DFT results

Q: What does LAK on r2SCAN geometries give for a Ga atom (bonded to 4 O; 2.87 Å from the defect) at interstitial H (charge +1; as a hydroxyl; nearest metals Ga at 2.6 Å, In at 2.8 Å, Ga at 2.9 Å, Zn at 3.0 Å and Zn at 3.4 Å) in low-density amorphous structure of InGaZnO<sub>4</sub> at 4.75 grams per cubic centimetre (remark: such values missed their lab check; a learned potential made the glass)?
A: The quadrupole coupling C_Q of ⁷¹Ga is 20.1 MHz.